DFT results

Calculations on the Hf-Co-Cu compound Hf6CoCu (#139) with DFT (r2SCAN) yield a resistivity times mean free path along worst axis of 42.2 ×10⁻¹⁶ Ω m².

With DFT (r2SCAN), we obtain for the Ti-Pd-Cu compound TiPd14Cu (#123) a resistivity times mean free path along worst axis of 12.2 ×10⁻¹⁶ Ω m².

Calculations on YScFe10 (Pmmm) with DFT (r2SCAN) yield a resistivity times mean free path along worst axis of 15.5 ×10⁻¹⁶ Ω m² and a spin polarisation of current of 60 %.

Calculations on the Sc-Pt-Ga compound Sc4Pt3Ga (#166) with DFT (r2SCAN) yield a resistivity times mean free path along worst axis of 18.6 ×10⁻¹⁶ Ω m².

Calculations on YbBe2Si2 (P4/nmm) with DFT (r2SCAN) yield a resistivity times mean free path along worst axis of 50.7 ×10⁻¹⁶ Ω m².

Calculations on RuInSn (P4/nmm) with DFT (r2SCAN) yield a resistivity times mean free path along worst axis of 21.8 ×10⁻¹⁶ Ω m².

Calculations on yttrium iron telluride (Y5Fe2Te2) (#63) with r²SCAN+rVV10 yield a resistivity times mean free path along worst axis of 215 ×10⁻¹⁶ Ω m².

Calculations on hafnium aluminum silicide (HfAlSi) (#63) with DFT (r2SCAN) yield a resistivity times mean free path along worst axis of 16.1 ×10⁻¹⁶ Ω m².